SG4 run on MgSc2In (Fm-3m) finished: density of states within about 0.4 eV of the Fermi energy = 0.797 states/eV per atom
r2SCAN+SOC run on TlCdSb (Pnma), (010) surface, 7.4 Å film finished: surface energy per unit area = 0.32 J m-2
HISS run on Ni3Si4 (C2/m), (001) surface, film thickness 13.5 Å finished: calculated band-gap energy = 0.00 eV
PBEsol run on Pt2Si (P31m), Ir substituting for Pt (11-fold site), 1 in 18 finished: energy of substitution = 0.70 eV
LDA run on Sr8Pd5Au (I-4), point defect Ag(Pd) (site 1 of 2), Ag doping level: 20% finished: density of states within about 0.4 eV of the Fermi energy = 0.485 states/eV per atom
r2SCAN+D3(BJ) run on SnPtSSe3 (Cm) finished: formation energy per atom = -0.48 eV atom⁻¹
r²SCAN run on Zr4NbGa3 (I4/mcm) finished: density of states within about 0.4 eV of the Fermi energy = 0.915 states/eV per atom, modulus of rigidity (Hill average) = 52.18 GPa, VRH Young's modulus = 137.3 GPa, C11 = 224.8 GPa, C12 = 88.08 GPa, C13 = 77.28 GPa
PBEsol run on Sn3Ge7Si2 (Cm), neutral Ge vacancy (site 5 of 7), 36-atom cell, from the pure elements finished: defect formation energy = 1.80 eV
PBEsol run on BaRh2In5, (010) film, about 8 Å thick (on the ordered crystal's own axes), with Zn for the outermost In finished: density of states within about 0.2 eV of the Fermi energy = 0.624 states/eV per atom
r²SCAN run on TiTa2Ge3Si3 (C2) finished: density of states within about 0.2 eV of the Fermi energy = 0.240 states/eV per atom
vdW-DF2 run on Sr2IrCo (R3m) finished: magnetization M = 0.38 μB/atom
MVS run on HfNbMn2 (P4/mmm), (110) surface, film thickness 4.3 Å finished: density of states within about 0.2 eV of the Fermi energy = 0.919 states/eV per atom, spin polarisation of the electronic states near the Fermi level = -21.67 %, largest on-site spin moment = 2.953 μ_B